- SrSiN2 [P21/c], neutral Si vacancy, 32-atom cell: PBEsol total magnetic moment per cell 3.953 μ_B, max. atomic spin moment ms 0.508 μ_B
- Ge3H, nanosheet, Cl-terminated in place of the outermost H: PBEsol mean nearest-neighbour (NN) spacing 2.308 Å, thickness d from the bottommost to the topmost atom 11.64 Å, separation between a replacement atom and the closest atom in the rest of the thin film 2.165 Å